First-principles data

Task: estimate the ωB97M-V//r2SCAN+rVV10 result for the reaction Ti* + 2 Zn(CH3)2(g) → [2 Zn in Ti's place]* + Ti(CH3)4(g) at a top Ti atom (originally bonded to 5 O) on bare anatase TiO2 (101) slab (cell area 1.55 nm²) (remark: not checked against measurements).
Answer: reaction energy of the conversion 3.24 eV